Computed values

compound  system  functional  remark  solution energy (taking up bixbyite Sc2O3 and giving off monoclinic HfO2) [eV per Sc]
unsupported 6-cation-layer (001) slab cleaved from ferroelectric o-Hf0.5Zr0.5O2 (Pca21)  polar axis c, Hf and Zr in alternate planes, 1×2 cell, with 2 × (OH⁻ added on the positive face and H⁺ added on the negative face), doped with 2 Sc for Hf and 1 O vacancy per 53 Å² cell, dopants in the outermost cation layer at the polarization's negative face  one-shot HSE06 on r2SCAN+rVV10 orbitals and geometries  not checked against measurements  -0.235